Calculated properties

According to PBE0, ScInSi2O7 (space group C2) has a calculated widest gap near the Fermi level of 6.240 eV and a calculated gap between filled and empty levels of 6.240 eV. At the PBE level, the (100) face of ordered Ge₀.₅Si₀.₅O₂ (space group Pmn2₁, no. 31) (slab thickness = 5.6 Å) shows a calculated smallest direct gap of 2.915 eV. According to PBE, the (11-20) face of VMoN₂ (space group P-6m2, no. 187) (slab thickness = 5.6 Å) has a mean distance to the nearest neighbour of 2.006 Å, a distance between the film's outermost nuclei of 4.044 Å and a shortest distance between two atoms of 1.935 Å. At the r2SCAN+SOC level, the (100) surface of Ta2CN (space group Imm2) (6.0 Å film) shows a density of states within about 0.2 eV of the Fermi level of 0.560 states/eV per atom. At the PBE level, Sn substituting for Sb in InGaPSb (space group Pmm2) (1 in 8) (remark: doubtful) shows a net spin moment of the cell of 0.236 μB and a largest spin moment on one atom of 0.032 μB. In experiments on Pd (phase not stated), the work function is 5.2 eV (approximate, in vacuum). At the PBE level, the (0001) face of hexagonal close-packed palladium (slab thickness = 11.4 Å) shows a work function of 5.3 eV. At the PBE level, the (110) surface of MoCoSi (space group F-43m) (7.8 Å film) shows an electron affinity of 4.7 eV. At the PBE level, ordered In₀.₅AlGa₀.₅O₃ (space group R3, no. 146) shows a volume of 10 Å³ per atom. At the rev-vdW-DF2 level, TaMoSe₃Te (space group P3m1, no. 156) (remark: doubtful) shows a density of states within about 0.4 eV of the Fermi level of 0.446 states/eV per atom. According to r2SCAN, In₂GaAl₃P₆ (space group Cm, no. 8) has a calculated widest gap near the Fermi level of 1.772 eV and a calculated gap between filled and empty levels of 1.772 eV. At the PBEsol level, F substituting for O in NaO4I (space group C2/c) (1 in 16) shows a substitution energy of -1.4 eV. According to r2SCAN, LiCaH₃ (space group Pm-3m, no. 221) has a hole mass (harmonic mean over directions) of 0.314 m_e. According to LDA, ordered Ta₀.₅Nb₁.₅Mo (space group P-3m1, no. 164) (remark: doubtful: it includes the strain energy of another functional's geometry) has a formation energy of -0.1 eV per atom. At the PBEsol level, the (11-20) face of MgZn₂S₃ (space group R3m, no. 160) (slab thickness = 3.8 Å) shows a mean distance to the nearest neighbour of 2.262 Å, a distance between the film's outermost nuclei of 2.401 Å and a shortest distance between two atoms of 2.239 Å. According to optB86b-vdW, the (100) face of YNbO₄ (yttrium niobate) (space group P2₁, no. 4) (slab thickness = 15.3 Å) has an ionization energy of 7.0 eV. As measured, bulk AlN (wurtzite, P63mc) has a band gap of 6.2 eV (300 K, direct). According to PBEsol, the (10-10) face of wurtzite aluminum nitride (space group P6₃mc, no. 186) (slab thickness = 8.1 Å) has a calculated band gap of 2.5 eV.